{"compound": "tetragonal Th2N2Po", "space_group": "No. 139", "method": "r²SCAN", "calculated direct band gap [eV]": 1.85, "calculated energy gap including spin-orbit interaction [eV]": 1.17}
{"compound": "InSiTe", "space_group": "R-3m", "method": "HSE06", "calculated direct band gap [eV]": 0.91, "calculated energy gap including spin-orbit interaction [eV]": 0.78, "calculated direct band gap with SOC [eV]": 0.78}